DFT results

## yttrium scandium antimonide (YScSb2) (Pmmn)
DFT (PBEsol) results
calculated electronic band gap: 0.00 eV

## MnCuIn2 (P4/mmm)
hybrid DFT (HSE06) results
remark: doubtful: it relaxed to a cell whose proportions differ from the given one's by over 8%
calculated electronic band gap: 0.00 eV

## intermetallic Fe7Co2 (P-3m1)
hybrid DFT (HSE06) results
calculated electronic band gap: 0.00 eV

## intermetallic NbV2Ga2, slab model of the (001) surface, about 10 Å thick ({110} on the underlying tetragonal axes), with Ta for the outermost V
hybrid DFT (HSE06) results
calculated electronic band gap: 0.00 eV

## sodium silver chloride (NaAg4Cl5) (I4/mmm), (100) face, 3.9 Å film
vdW-DF-cx results
calculated electronic band gap: 2.18 eV

## MnNSiY, slab model of the (100) surface, about 7 Å thick (on the ordered crystal's own axes), with Ni for the outermost Mn
HISS results
calculated electronic band gap: 0.00 eV

## intermetallic BaPtZn (P-6m2), (11-20) face, 13.2 Å film
DFT (r2SCAN) results
calculated electronic band gap: 0.00 eV

## CuInSeSnTe3 (P1)
hybrid DFT (HSE06) results
calculated electronic band gap: 1.13 eV

## intermetallic Mn2Au3Al (P4mm), (110) face, 4.8 Å film
optB88-vdW results
calculated electronic band gap: 0.00 eV

## Ca2AuGa (Amm2), (010) surface, 8.2 Å film
PBEsol+D3 results
calculated electronic band gap: 0.00 eV

## AlGaIn3P6Sc (C2)
MS0 results
calculated electronic band gap: 1.92 eV

## Pt3Pd2 (I4/mmm), (110) surface, 7.8 Å film
hybrid DFT (HSE06) results
calculated electronic band gap: 0.00 eV